DFT results

Ge35Se39Si26 glass
functional: r2SCAN+rVV10
remark: a learned potential made the glass
phonon heat capacity Cv(500 K) in the harmonic approximation: 0.378 kJ/(kg K)
phonon heat capacity Cv(600 K) in the harmonic approximation: 0.382 kJ/(kg K)

(SiO2)0.55(Na2O)0.25(CaO)0.11(MgO)0.08(Al2O3)0.01 glass
functional: r2SCAN+rVV10
remark: a learned potential made the glass; the cells have voids
phonon heat capacity Cv(500 K) in the harmonic approximation: 1.01 kJ/(kg K)
phonon heat capacity Cv(600 K) in the harmonic approximation: 1.06 kJ/(kg K)

amorphous Al53Y47 oxynitride with 35% N
functional: r2SCAN+rVV10
remark: a learned potential made the glass
phonon heat capacity Cv(100 K) in the harmonic approximation: 0.198 kJ/(kg K)
phonon heat capacity Cv(150 K) in the harmonic approximation: 0.314 kJ/(kg K)
phonon heat capacity Cv(200 K) in the harmonic approximation: 0.409 kJ/(kg K)
phonon heat capacity Cv(250 K) in the harmonic approximation: 0.482 kJ/(kg K)
phonon heat capacity Cv(300 K) in the harmonic approximation: 0.538 kJ/(kg K)
phonon heat capacity Cv(400 K) in the harmonic approximation: 0.611 kJ/(kg K)

SiO2-K2O-CaO glass (21.2 mol% CaO and 11.7 mol% K2O, balance SiO2)
functional: r2SCAN+rVV10
remark: a learned potential made the glass; the cells have voids
phonon heat capacity Cv(100 K) in the harmonic approximation: 0.318 kJ/(kg K)
phonon heat capacity Cv(150 K) in the harmonic approximation: 0.460 kJ/(kg K)
phonon heat capacity Cv(200 K) in the harmonic approximation: 0.571 kJ/(kg K)
phonon heat capacity Cv(250 K) in the harmonic approximation: 0.660 kJ/(kg K)
phonon heat capacity Cv(300 K) in the harmonic approximation: 0.732 kJ/(kg K)
phonon heat capacity Cv(400 K) in the harmonic approximation: 0.838 kJ/(kg K)

Ge35Se36Te29 glass
functional: r2SCAN+rVV10
remark: a learned potential made the glass
phonon heat capacity Cv(100 K) in the harmonic approximation: 0.198 kJ/(kg K)
phonon heat capacity Cv(150 K) in the harmonic approximation: 0.232 kJ/(kg K)
phonon heat capacity Cv(200 K) in the harmonic approximation: 0.249 kJ/(kg K)
phonon heat capacity Cv(250 K) in the harmonic approximation: 0.257 kJ/(kg K)
phonon heat capacity Cv(300 K) in the harmonic approximation: 0.262 kJ/(kg K)
phonon heat capacity Cv(400 K) in the harmonic approximation: 0.267 kJ/(kg K)

glassy Co0.7Ga0.2B0.1
functional: r²SCAN
remark: a learned potential made the glass; some cells are partly ordered
phonon heat capacity Cv(100 K) in the harmonic approximation: 0.231 kJ/(kg K)
phonon heat capacity Cv(150 K) in the harmonic approximation: 0.311 kJ/(kg K)
phonon heat capacity Cv(200 K) in the harmonic approximation: 0.355 kJ/(kg K)
phonon heat capacity Cv(250 K) in the harmonic approximation: 0.380 kJ/(kg K)
phonon heat capacity Cv(300 K) in the harmonic approximation: 0.397 kJ/(kg K)
phonon heat capacity Cv(400 K) in the harmonic approximation: 0.415 kJ/(kg K)

glassy Mo72Nb12Ni16
functional: r²SCAN
remark: a learned potential made the glass; some cells are partly ordered
phonon heat capacity Cv(100 K) in the harmonic approximation: 0.176 kJ/(kg K)
phonon heat capacity Cv(150 K) in the harmonic approximation: 0.223 kJ/(kg K)
phonon heat capacity Cv(200 K) in the harmonic approximation: 0.244 kJ/(kg K)
phonon heat capacity Cv(250 K) in the harmonic approximation: 0.256 kJ/(kg K)
phonon heat capacity Cv(300 K) in the harmonic approximation: 0.262 kJ/(kg K)
phonon heat capacity Cv(400 K) in the harmonic approximation: 0.269 kJ/(kg K)

glassy B7Co18Fe67Nb8
functional: r²SCAN
remark: a learned potential made the glass; some cells are partly ordered
phonon heat capacity Cv(100 K) in the harmonic approximation: 0.227 kJ/(kg K)
phonon heat capacity Cv(150 K) in the harmonic approximation: 0.312 kJ/(kg K)
phonon heat capacity Cv(200 K) in the harmonic approximation: 0.358 kJ/(kg K)
phonon heat capacity Cv(250 K) in the harmonic approximation: 0.384 kJ/(kg K)
phonon heat capacity Cv(300 K) in the harmonic approximation: 0.400 kJ/(kg K)
phonon heat capacity Cv(400 K) in the harmonic approximation: 0.418 kJ/(kg K)

Al0.38Y0.32Si0.3OxNy glass (N/(N+O) = 0.13)
functional: r2SCAN+rVV10
remark: a learned potential made the glass
phonon heat capacity Cv(500 K) in the harmonic approximation: 0.744 kJ/(kg K)
phonon heat capacity Cv(600 K) in the harmonic approximation: 0.782 kJ/(kg K)

SnO2-In2O3-Al2O3-ZnO glass (24.5 mol% ZnO, 19 mol% In2O3 and 17 mol% Al2O3, balance SnO2)
functional: r2SCAN+rVV10
remark: a learned potential made the glass
phonon heat capacity Cv(100 K) in the harmonic approximation: 0.178 kJ/(kg K)
phonon heat capacity Cv(150 K) in the harmonic approximation: 0.266 kJ/(kg K)
phonon heat capacity Cv(200 K) in the harmonic approximation: 0.337 kJ/(kg K)
phonon heat capacity Cv(250 K) in the harmonic approximation: 0.391 kJ/(kg K)
phonon heat capacity Cv(300 K) in the harmonic approximation: 0.431 kJ/(kg K)
phonon heat capacity Cv(400 K) in the harmonic approximation: 0.483 kJ/(kg K)

glassy B30Co65Fe5
functional: r²SCAN
remark: a learned potential made the glass
phonon heat capacity Cv(500 K) in the harmonic approximation: 0.523 kJ/(kg K)
phonon heat capacity Cv(600 K) in the harmonic approximation: 0.535 kJ/(kg K)

As6Ge44Sb20Te30 glass
functional: r2SCAN+rVV10
remark: a learned potential made the glass
phonon heat capacity Cv(500 K) in the harmonic approximation: 0.248 kJ/(kg K)
phonon heat capacity Cv(600 K) in the harmonic approximation: 0.249 kJ/(kg K)